Simulation summary

| compound | symmetry | theory | remark | Pockels coefficient r$_{33}$ [pm/V] | Pockels coefficient r$_{51}$ [pm/V] | Pockels coefficient r$_{22}$ [pm/V] | Pockels coefficient r$_{13}$ [pm/V] |
|---|---|---|---|---|---|---|---|
| trigonal BaAlGeH | P3m1 | DFT-r2SCAN | signs depend on the cell's orientation | -7.37 | -0.50 | 0.44 | -0.22 |